Formula & Symmetry & System & Functional & Calculated band gap [eV] \\
\hline
MgZn7Te8 & Pm & +2.4% uniaxial strain along [100] & optB88-vdW & 1.16 \\
orthorhombic Ge$_2$GaSb$_3$Se$_8$ & C222, No. 21 & - & DFT-PBEsol & 0.00 \\
FeCo9 & Amm2 & at 1.5 GPa & DFT-PBE & 0.00 \\
cubic Cr$_3$GaP (chromium gallium phosphide) & Pm$\bar{3}$m, No. 221 & - & PW91 & 0.00 \\